DFT results

[DFT (PBEsol)] RhPd6Ni in P4/mmm, Co substituting for Rh, 1 in 4: DOS within ~0.4 eV of E_F = 1.586 states/eV per atom, spin polarisation in the vicinity of the Fermi level = -28.19 %, M_tot per cell = 14.68 Bohr magnetons, largest single-site spin moment (m_max) = 2.162 Bohr magnetons